[GGA-PBE] TiSiC2 [R3m, rhombohedral], with the lattice vectors of ZrSiC2: calculated lowest direct bandgap = 1.297 eV
[RPBE] WC-type VN [P-6m2]: mean magnitude of the group velocity on the Fermi surface = 2.408 10⁵ m/s
[B3LYP] ordered Rb0.5K0.5NbO3 [P4/mmm, tetragonal]: calculated energy band gap = 3.15 eV
[GGA-PBE] Bi7As3 [Cm, monoclinic], biaxially strained by -3% in the (010) plane: volume per atom = 31.3 Å³ per atom